DFT results

crystal, symmetry, system, method, largest host-atom relaxation distance [angstrom]
SrCu2S2, "I4/mmm, no. 139", "neutral H at an interstitial site, 45-atom supercell", GGA-PBEsol, 0.252
Sn2S3Se, "P3m1, no. 156", "neutral native Sn interstitial, 24-atom supercell", PBE+D3(BJ), 0.337
HfZr3O8, "I-42m, no. 121", "neutral native O interstitial, 24-atom supercell", GGA-PBEsol, 0.895
HfTiTe4, "P-3m1, no. 164", "neutral H at an interstitial site, 24-atom supercell", PBE+D3(BJ), 0.253
HfTiGe2Si2, F222, "neutral C interstitial, 36-atom cell", r²SCAN, 0.305
"cubic cobalt(II,III) oxide", -, "neutral B at an interstitial site, 28-atom supercell", GGA-PBE, 0.840
Ca2GaSn, "Amm2, no. 38", "neutral Ga-on-Sn antisite defect, 28-atom supercell", GGA-PBEsol, 0.115
Ta2F, "Fmmm, no. 69", "neutral native F interstitial, 36-atom supercell", r²SCAN, 0.361
L12 PdAu3, Pm-3m, "neutral Pd interstitial, 32-atom cell", GGA-PBE, 1.852
TaWMo2Se8, "P3m1, no. 156", "neutral Li at an interstitial site, 36-atom supercell", PBE+D3(BJ), 0.167
CoSO, "P3m1, no. 156", "neutral B at an interstitial site, 27-atom supercell", rev-vdW-DF2, 0.389
SbAs4, "C2/m, no. 12", "neutral native As interstitial, 30-atom supercell", GGA-PBE, 1.266
Zn4GeSiO8, "I-4, no. 82", "neutral native Zn interstitial, 28-atom supercell", GGA-PBEsol, 1.208
2H-MoTe2, P63/mmc, "neutral H interstitial, 24-atom cell", rVV10, 0.096
AlBN2, "Cm, no. 8", "neutral O at an interstitial site, 32-atom supercell", rev-vdW-DF2, 0.732
CaMgGe2Si2, "R3m, no. 160", "neutral C at an interstitial site, 24-atom supercell", GGA-PBEsol, 0.699
InAlPAs, "Pmm2, no. 25", "neutral native Al interstitial, 32-atom supercell", LDA, 0.125
Ga3PAs2, "P3m1, no. 156", "neutral native Ga interstitial, 24-atom supercell", GGA-PBEsol, 2.350
Ru3MnO8, C2/m, "neutral H interstitial, 24-atom cell", GGA-PBE, 0.274